Computed values

C16H6O8Pb2 (space group C2/m, No. 12), F_O defect, on the 8j site with fractional coordinates 0.2, 0.19, 0.79 / r²SCAN+rVV10 with HSE06 band edges / unpaired electrons (charge +1): 0.00 / unpaired electrons (charge 0): 1 / unpaired electrons (charge -1): 0.00